First-principles data

At the ωB97M-V//r2SCAN+rVV10 level, the reaction O-H* + Ru(EtCp)2 → O-Ru(EtCp)* + EtCpH (Ru(EtCp)2 = bis(ethylcyclopentadienyl)ruthenium) at a full inhibitor layer of (dimethylamino)dimethyl(3,3,3-trifluoropropyl)silane (bound by SiMe2(C2H4CF3)(NMe2) + H* → SiC5H10F3* + C2H7N; 2.1 per nm²) on amorphous SiO$_{2}$ surface bearing 4.1 OH groups per nm² (in-plane cell area 1.45 nm²) (remark: not checked against measurements; an unconfirmed saddle; one patch of a glass that a learned potential made; the slab has a lower form) shows a transition-state energy referenced to the reactants at infinite separation of 2.11 eV and an activation barrier from the adsorbed state of 3.05 eV.
At the optB88-vdW//r2SCAN+rVV10 level, the reaction [C8H17O3P]H* + HfCp(NMe2)3 → [C8H17O3P]Hf(C5H5)(NMe2)2* + HNMe2 (HfCp(NMe2)3 = (cyclopentadienyl)tris(dimethylamido)hafnium) at a full inhibitor layer of octylphosphonic acid (bound by OctPO3H2 → PC8H18O3* + ½ H2; 5.7 per nm²), less one molecule per cell, on clean (0001) facet of Ru (in-plane cell area 1.57 nm²) (remark: not checked against measurements; from a constrained structure, not a true saddle; the reference layer relaxed to a lower form) shows a transition-state energy referenced to the reactants at infinite separation of 6.20 eV and an activation barrier from the adsorbed state of 7.21 eV.
At the optB88-vdW//r2SCAN+rVV10 level, the reaction [C5H14NSi]* + ZrCp(NMe2)3 → NMe2* + [C5H14NSi]Zr(C5H5)(NMe2)2* (ZrCp(NMe2)3 = (cyclopentadienyl)tris(dimethylamido)zirconium) at a full inhibitor layer of (dimethylamino)trimethylsilane (bound by SiMe3(NMe2) → SiC5H14N* + ½ H2; 2.0 per nm²) on clean (110) facet of W (in-plane cell area 1.48 nm²) (remark: not checked against measurements; from a constrained structure, not a true saddle) shows a transition-state energy referenced to the reactants at infinite separation of 2.18 eV and an activation barrier from the adsorbed state of 3.17 eV.
According to optB88-vdW//r2SCAN+rVV10, the reaction Hf(NMe2)4 → HfC8H24N4(H)* (in which the surface's O-H bond parts, with what it took from the surface in brackets; Hf(NMe2)4 = tetrakis(dimethylamido)hafnium) at a full inhibitor layer of 1-hexyne (bound by BuCCH + OH* → C6H9* + H2O; 5.0 per nm²), less one molecule per cell, on amorphous HfO$_{2}$ surface bearing 6.7 OH groups per nm² (in-plane cell area 1.19 nm²) (remark: not checked against measurements; from a constrained structure, not a true saddle; one patch of a glass that a learned potential made; the top may be a constrained point on the way into the layer) has a transition-state energy referenced to the reactants at infinite separation of -0.71 eV.
According to RPBE//r2SCAN+rVV10, the reaction Ru(tmm)(CO)3 → Ru(tmm)(CO)2* + CO* (Ru(tmm)(CO)3 = tricarbonyl(trimethylenemethane)ruthenium) on clean (111) facet of Cu (in-plane cell area 0.88 nm²) (remark: r2SCAN+rVV10 missed its lab check on barriers; an approximate top, which may be no true saddle) has a transition-state energy referenced to the reactants at infinite separation of 1.95 eV.
According to rev-vdW-DF2//r2SCAN+rVV10, the reaction Ru(EtCp)(NC4H4) → Ru(EtCp)* + NC4H4* (Ru(EtCp)(NC4H4) = (ethylcyclopentadienyl)(pyrrolyl)ruthenium) on pristine TiN(100) (in-plane cell area 1.16 nm²) (remark: r2SCAN+rVV10 missed its lab check on barriers; a higher saddle may lie on the way; an approximate top, which may be no true saddle) has a transition-state energy referenced to the reactants at infinite separation of -0.28 eV.